Computed values

Compound & Space group & Case & measured & Functional & Remark & Result \\
\hline
Sm4Fe3GeO12 & P1 & - & - & HSE06 & 4f levels left out & theoretical minimum direct energy gap 1.91 eV \\
TiLa2CaO6 & P21/c & - & - & r2SCANh & - & net spin moment 0.00 μB/atom \\
cubic BaF2 & - & gap: HSE06, wavelength: 220, thickness: 500 & electronic permittivity = 2.16 & r2SCAN with independent particles and HSE06's gap & - & IPA optical dielectric constant 2.26 \\
Nd3TmO6 & P3m1 & - & - & HSE06 & 4f levels left out & theoretical VBM–CBM gap 5.44 eV \\
Mn2F5 & C2/m & - & - & PBE+U & - & E_f -2.89 eV atom⁻¹ \\
PaPtGe & P-6m2 & - & - & r²SCAN & - & E_f -0.95 eV atom⁻¹ \\
Li2OsNbO6 & Pc & - & - & r²SCAN & - & mean atomic volume 10.2 Å³ per atom \\
FeLuO3 & R3c & - & - & a study of an altermagnet's splitting in HSE06 (with r2SCAN's k-mesh correction) & from a coarse k-mesh & HSE06 mean altermagnetic band splitting 0.033 eV \\
ZnLiPS4 & I-4 & - & - & HSE06 & - & theoretical minimum direct energy gap 4.26 eV \\
MnCo3F12 & P-1 & - & - & r2SCAN+U & - & net spin moment 0.00 μB/atom \\
RhLu3O6 & R3 & - & - & HSE06 & - & theoretical minimum direct energy gap 3.93 eV \\
NaMo2O4 & P-1 & - & - & r2SCAN+U & - & ρ_calc 4.87 g/cm^3; decomposition energy ΔE_d (compound minus competing phases) 93 meV atom⁻¹ \\
orthorhombic CrVO4 & Cmcm & - & - & r²SCAN & - & ρ_calc 4.04 g/cm^3; cohesive energy (E_coh) 5.75 eV atom⁻¹ \\
TaBa2TlO6 & Fm-3m & - & - & r²SCAN & - & r2SCAN electronic dielectric constant 4.80 \\
BiSbO3 & F-43m & - & - & PBE & - & E_f -1.20 eV atom⁻¹ \\
FeCrYSi2 & P4/nmm & - & - & r²SCAN & - & mean atomic volume 16.3 Å³ per atom \\